Computed values

B1 AgCl, +3% shear strain between [001] and [110] / GFN1-xTB (tight binding) / E_strained − E_unstrained: 0.155 meV atom⁻¹ / τ: 0.079 GPa
LaLuAl2O6 [R32], -2.4% biaxial strain in the (0001) plane / PET-MAD-S 1.6 (machine-learned potential) / E_strained − E_unstrained: 18.49 meV atom⁻¹ / average in-plane stress (tensile positive): -12.29 GPa
PdSeS [P21/c], +1% uniaxial strain along [001] / rev-vdW-DF2 (remark: doubtful) / E_strained − E_unstrained: -0.786 meV atom⁻¹
wurtzite BeSe, -1.5% biaxial strain in the (0001) plane / GGA-PBEsol / E_strained − E_unstrained: 4.856 meV atom⁻¹ / average in-plane stress (tensile positive): -3.056 GPa